First-principles data

1. amorphous SiO2 with 4.1 OH per nm², reaction O-H* + Ru(tmm)(CO)3 → O-Ru(CO)3(tmm·H)* (Ru(tmm)(CO)3 = tricarbonyl(trimethylenemethane)ruthenium) at a full inhibitor layer of acetic acid (bound by AcOH + OH* → C2H3O2* + H2O; 3.4 per nm²), less one molecule per cell,, 1.45 nm² cell, gas at 10 Pa: transition-state theory on HSE06-D3(BJ)//r2SCAN+rVV10 (remark: not checked against measurements; one patch of a glass that a learned potential made; the slab has a lower form; with estimated vibrations) E$_a$(from adsorbed state, 250 °C) in the Arrhenius rate law 1.33 eV, log10 of the forward rate constant from the adsorbed state (s⁻¹) at 250 °C -0.3, log10 k$_r$ (reverse reaction, k$_r$ in s⁻¹) at 250 °C 3.0, log10 of the forward rate per site in s⁻¹ at 250 °C, ignoring the reverse reaction -8.6